TaZnGaGe (space group I-4m2) was studied in r2SCAN (remark: without LO-TO splitting), where its maximum zone-center phonon frequency (no LO-TO splitting) equals 226 1/cm. tetragonal ordered In₀.₂Al₀.₈N (space group I-4, #82) was studied in r2SCAN (remark: without LO-TO splitting), where its maximum zone-center phonon frequency (no LO-TO splitting) equals 722 1/cm. Within HSE06, Li2Tl2STe3 (space group C2) (+1% biaxial strain in the (001) plane) (remark: without LO-TO splitting) is found to have a maximum zone-center phonon frequency (no LO-TO splitting) of 356 1/cm. tetragonal TiRh₂Al₃ (space group P4/mmm, #123) (+0.75% isotropic strain within the (001) plane) was studied in PBEsol (remark: without LO-TO splitting), where its maximum zone-center phonon frequency (no LO-TO splitting) equals 398 1/cm. tetragonal Rb₂AuH₅ (space group I4mm, #107) was studied in r2SCAN (remark: without LO-TO splitting), where its maximum zone-center phonon frequency (no LO-TO splitting) equals 2077 1/cm. rhombohedral ordered Cd₀.₂Zn₀.₈S₀.₄Te₀.₆ (space group R3m, #160) (-1.6% isotropic strain within the (10-10) plane) was studied in r2SCAN (remark: without LO-TO splitting), where its maximum zone-center phonon frequency (no LO-TO splitting) equals 330 1/cm. monoclinic Ag₂CdSnSTe₃ (space group Cm, #8) (uniaxially strained by -1% along [010]) was studied in r2SCAN (remark: without LO-TO splitting), where its maximum zone-center phonon frequency (no LO-TO splitting) equals 295 1/cm. SrAu2GaSn (space group Imm2) was studied in PBEsol (remark: without LO-TO splitting), where its maximum zone-center phonon frequency (no LO-TO splitting) equals 215 1/cm. WSCl4 (space group P-1) (at 1 GPa) was studied in HSE06+D3(BJ) (remark: without LO-TO splitting), where its maximum zone-center phonon frequency (no LO-TO splitting) equals 595 1/cm. Within PBEsol, orthorhombic Ge₃Al₅ (space group Cmmm, #65) (remark: without LO-TO splitting) is found to have a maximum zone-center phonon frequency (no LO-TO splitting) of 278 1/cm. hexagonal AlNi₂Cu₃ (space group P6/mmm, #191) was studied in HSE06 (remark: without LO-TO splitting), where its maximum zone-center phonon frequency (no LO-TO splitting) equals 396 1/cm. tetragonal MgLaPtGe₂ (space group I-4m2, #119) was studied in PBEsol (remark: without LO-TO splitting), where its maximum zone-center phonon frequency (no LO-TO splitting) equals 301 1/cm.